DFT (PBEsol) run on nickel disilicide (NiSi2) (space group Fm-3m, no. 225), (111) surface, 12.4 Å thick film finished: surface energy γ = 1.21 J/m^2
DFT (LDA) run on ordered Cd0.5Zn0.5Te (space group P3m1, no. 156), (11-20) surface, 6.6 Å thick film finished: surface energy γ = 0.33 J/m^2
revPBE+D3(BJ) run on In3 Lu1 (space group Pm-3m, no. 221), (111) surface, 5.2 Å thick film (remark: doubtful: it includes the strain energy of another functional's geometry) finished: surface energy γ = 1.20 J/m^2
DFT (PBE) run on tungsten monophosphide (WP) (space group I4_1md, no. 109), (110) surface, 6.8 Å thick film finished: surface energy γ = 1.89 J/m^2
PET-OMAD-S+D3(BJ) (machine-learned potential) run on Al1 N3 Sc1 Y1 (space group P3m1, no. 156), (11-20) surface, 6.4 Å thick film finished: surface energy γ = 2.66 J/m^2
DFT (r2SCAN) run on L10 CuNi, (110) surface, 5.2 Å thick film finished: surface energy γ = 2.24 J/m^2
LDA (VWN) run on half-Heusler yttrium platinum antimonide, (110) surface, 13.8 Å thick film (remark: doubtful: it includes the strain energy of another functional's geometry) finished: surface energy γ = 1.41 J/m^2
DFT (PBEsol) run on MgCu2SnSe4 (space group C2/m), (100) surface, 19.0 Å film (remark: doubtful: it includes the strain energy of another functional's geometry) finished: surface energy γ = 0.23 J/m^2
DFT (LDA) run on YVAl6 (space group I4mm), (100) surface, 6.0 Å film (remark: doubtful: it includes the strain energy of another functional's geometry) finished: surface energy γ = 1.59 J/m^2
DFT (PBE) run on ordered W0.5Mo0.5N (space group Imm2, no. 44), (100) surface, 7.2 Å thick film finished: surface energy γ = 1.85 J/m^2
DFT (PBE) run on wurtzite cuprous chloride, (10-10) surface, 9.9 Å thick film (remark: doubtful: the cells may differ in a second way, such as a distortion that only some of them made, so their differences needn't come from the stated change) finished: surface energy γ = -0.11 J/m^2
PET-OMat-S (machine-learned potential) run on Ni1 Pt1 Si2 (space group Pmc2_1, no. 26), (010) surface, 11.7 Å thick film finished: surface energy γ = 1.84 J/m^2
DFT (r2SCAN) run on Ge2 O6 Sn1 (space group C2/c, no. 15), (001) surface, 10.6 Å thick film finished: surface energy γ = 1.50 J/m^2
PW91 run on SnS2 (space group I-42d), (110) surface, 13.6 Å film (remark: doubtful: it includes the strain energy of another functional's geometry) finished: surface energy γ = 0.50 J/m^2
PET-OMAD-S (machine-learned potential) run on B2 C4 Li1 (space group Amm2, no. 38), (010) surface, 7.9 Å thick film finished: surface energy γ = 3.79 J/m^2
SevenNet-l3i5 (machine-learned potential) run on Cu2 Ni1 (space group C2/m, no. 12), (100) surface, 7.6 Å thick film finished: surface energy γ = 1.94 J/m^2
r2SCAN+rVV10 run on Au1 Cu2 Ni6 Sn3 (space group P-3m1, no. 164), (10-10) surface, 10.9 Å thick film (remark: doubtful: it includes the strain energy of another functional's geometry) finished: surface energy γ = 1.75 J/m^2
PET-OMat-S (machine-learned potential) run on Rh2CoNi2Al5 (space group C2/m), (100) surface, 11.7 Å film finished: surface energy γ = 1.76 J/m^2
DFT (PBEsol) run on ZrVP (space group Pnma), (100) surface, 9.8 Å film finished: surface energy γ = 2.60 J/m^2
DFT (PBEsol) run on As2 Mo1 Rb1 Ru1 (space group I-4m2, no. 119), (100) surface, 5.8 Å thick film (remark: doubtful: it includes the strain energy of another functional's geometry) finished: surface energy γ = 1.26 J/m^2
DFT (PBE) run on Cu2 Sb2 Sr1 (space group P4/nmm, no. 129), (100) surface, 6.9 Å thick film finished: surface energy γ = 0.57 J/m^2
vdW-DF-cx run on Mg1 O2 Pb1 (space group P4/nmm, no. 129), (100) surface, 9.6 Å thick film (remark: doubtful: it includes the strain energy of another functional's geometry) finished: surface energy γ = 0.93 J/m^2
DFT (LDA) run on rutile HfO2 (space group P42/mnm), (100) surface, 9.6 Å film (remark: doubtful: it includes the strain energy of another functional's geometry) finished: surface energy γ = 1.63 J/m^2
DFT (LDA) run on Al1 Ga2 P3 (space group Imm2, no. 44), (100) surface, 3.9 Å thick film (remark: doubtful: it includes the strain energy of another functional's geometry) finished: surface energy γ = 0.83 J/m^2
DFT (LDA) run on Na3VO4 (space group I-42m), (100) surface, 7.5 Å film (remark: doubtful: it includes the strain energy of another functional's geometry) finished: surface energy γ = 0.98 J/m^2
RPBE run on bcc elemental iron (space group Im-3m, no. 229), (001) surface, 11.3 Å thick film (remark: doubtful: it includes the strain energy of another functional's geometry) finished: surface energy γ = 2.34 J/m^2 [measured: Fe (bcc, Im-3m): mean surface energy 2.1 J/m²]
PET-OMat-S (machine-learned potential) run on Ru2GeSi (space group P21), (100) surface, 9.6 Å film finished: surface energy γ = 1.78 J/m^2
DFT (LDA) run on ordered HgS0.6Se0.4 (space group R3m, no. 160), (11-20) surface, 6.4 Å thick film (remark: doubtful: it includes the strain energy of another functional's geometry) finished: surface energy γ = 0.33 J/m^2
PET-OMAD-S (machine-learned potential) run on zircon-type yttrium vanadate, (110) surface, 10.0 Å thick film finished: surface energy γ = 0.81 J/m^2
DFT (r2SCAN) run on C1 Hf4 N2 (space group I4/mmm, no. 139), (100) surface, 6.7 Å thick film (remark: doubtful: it includes the strain energy of another functional's geometry) finished: surface energy γ = 1.71 J/m^2
DFT (PBE) run on Cd4 Mg1 S1 Te4 (space group Cm, no. 8), (010) surface, 4.6 Å thick film finished: surface energy γ = 0.19 J/m^2
DFT (PBE) run on NiAs-type zirconium monotelluride (space group P6_3/mmc, no. 194), (11-20) surface, 7.5 Å thick film finished: surface energy γ = 0.80 J/m^2